According to r2SCAN meta-GGA, the (010) surface of Ag1 As2 La1 (space group Pbcm) (terminated by La over La and 2 As and, on the other side, terminated by 4 As over La) has an average surface formation energy of 1.27 J m⁻² and a mean tensile surface stress averaged over in-plane directions of -0.8 N/m.
At the r2SCAN meta-GGA level, the (211) surface of Mn (space group I-43m) (terminated by 6 Mn over 2 Mn and, on the other side, terminated by Mn over 3 Mn) shows an average surface formation energy of 1.58 J m⁻² and a mean tensile surface stress averaged over in-plane directions of 1.5 N/m.